Simulation summary

Crystal & Symmetry & Case & Functional & Remark & Result & lab value \\
\hline
TiSiO4 & Cmmm & +3% biaxial strain in the (001) plane, other dimensions held & PET-MAD-S 1.6 (machine-learned potential) & without LO-TO splitting & highest Γ-point phonon frequency 803 1/cm & - \\
NaVS$_2$ & P-3m1, #164 & - & r²SCAN & - & net magnetization 0.50 μB/atom & - \\
ferroelectric lithium tantalate & R3c, #161 & - & GGA-PBEsol & - & softest optical mode frequency at q = 0 (negative if unstable) 140.6 1/cm; average high-frequency dielectric constant 5.188; n$_∞$ (orientational average) 2.278; birefringence Δn (n$_e$ − n$_o$) 0.033 & electronic permittivity 4.75 (single crystal, at 500 nm, along c, square of index near 500 nm, not long-wavelength limit), refractive index 2.18 (at 633 nm, zero field), size of the birefringence 0.002 (stoichiometric composition) \\
Cs$_2$TiCl$_3$Br$_3$ & R3m, #160 & pressure: 3 GPa & GGA-PBEsol & - & ΔV/V -14.43 % & - \\
rhombohedral Bi & R-3m & at 1.5 GPa & r2SCAN+rVV10 & doubtful & density of electronic states g(E) within roughly 0.2 eV on either side of the Fermi level 0.050 states/eV per atom & - \\
gallium(II) sulfide & - & 2D slab & GGA-PBE & - & calculated energy band gap 2.34 eV & - \\
PbSnSe$_2$Te & - & 2D slab & optB86b-vdW & doubtful & electron work function 5.46 eV & - \\
Hf$_2$GeSiO$_8$ & Pmmm, #47 & - & PET-OMAD-S (machine-learned potential) & - & Hill-averaged shear modulus G$_H$ 96.36 GPa; VRH Young's modulus 253.2 GPa; ν$_{VRH}$ 0.314; polycrystalline longitudinal elastic wave velocity v$_l$ 6.840 km/s; transverse sound velocity v$_t$ of the polycrystalline aggregate 3.563 km/s; θ$_D$ from elastic constants 539.0 K & - \\
AgCu$_2$Sb & F-43m, #216 & - & r²SCAN & - & cell volume per atom 16.6 Å^3/atom & - \\
Li5SbO5 & C2/m & +1.5% uniaxial strain along [001] & GGA-PBEsol & - & average electron effective mass 0.53 m0 & - \\
TiMo$_3$N$_4$ & P-6m2, #187 & - & GGA-PBEsol & - & unit-cell parameter a 2.828 Å; cell parameter along the c axis 11.23 Å; ρ 8.359 g/cm³; average distance from each atom to its closest neighbor 2.131 Å; minimum first-shell coordination distance d$_{min}$ of Mo 2.119 Å; longest Mo–neighbour distance in the first coordination sphere 2.218 Å & - \\
Ca$_3$AsBiO$_7$ & I4mm, #107 & - & PBE+D3(BJ) & - & formation energy -1.97 eV per atom & - \\
ordered MoS$_{0.5}$Se$_{1.5}$ & P3m1, #156 & - & HSE06@PBE & - & calculated minimum direct band gap 1.629 eV & - \\
Sc2Ge2Se5 & P-3m1 & - & GLLB-SC & - & hole effective mass (harmonic mean over directions) 0.456 m0 & - \\
hexagonal copper(II) selenide & - & +1.2% biaxial strain parallel to (0001) & GGA-PBEsol & - & density of electronic states g(E) within roughly 0.4 eV on either side of the Fermi level 0.335 states/eV per atom & - \\
iron(II) selenide & Cmme, #67 & +1.2% biaxial strain parallel to (001) & rev-vdW-DF2 & - & longest Se–neighbour distance in the first coordination sphere 2.333 Å; strain perpendicular to the (001) plane -1.177 % & - \\
boron phosphide & P6$_3$mc, #186 & pressure: 10 GPa & GGA-PBE & - & softest optical mode frequency at q = 0 (negative if unstable) 211.2 1/cm; average high-frequency dielectric constant 9.100 & BP (zinc-blende, F-43m) at ambient pressure: electronic permittivity 8.2 \\
CrS2 & Fd-3m & - & GGA-PBEsol & - & density of electronic states g(E) within roughly 0.4 eV on either side of the Fermi level 0.680 states/eV per atom; spin polarization around the Fermi energy 77.20 %; largest atomic spin magnetic moment 2.116 μB & - \\
HfSe2 & - & sheet & LDA & - & CBM depth below vacuum 5.24 eV & - \\
Ge$_4$Si$_3$C & P3m1, #156 & - & GGA-PBE & - & density of electronic states g(E) within roughly 0.2 eV on either side of the Fermi level 0.067 states/eV per atom & - \\
LiMnRhO$_4$ & Imma, #74 & +2% axial strain along [100] at fixed cross-section & PBE+U & - & net magnetization 0.43 μB/atom & - \\
Zr$_6$CN$_5$ & P2/m, #10 & +3.6% axial strain along [100] at fixed cross-section & r²SCAN & - & average distance from each atom to its closest neighbor 2.309 Å; minimum first-shell coordination distance d$_{min}$ of N 2.294 Å; longest N–neighbour distance in the first coordination sphere 2.404 Å & - \\
Ti4VCN4 & Immm & -0.5% biaxial strain in the (001) plane & GGA-PBE & - & density of electronic states g(E) within roughly 0.2 eV on either side of the Fermi level 0.464 states/eV per atom & - \\
Sr$_2$LuV$_2$O$_7$ & I4mm, #107 & - & PBE+U & - & unit-cell parameter a 3.934 Å; cell parameter along the c axis 19.84 Å & - \\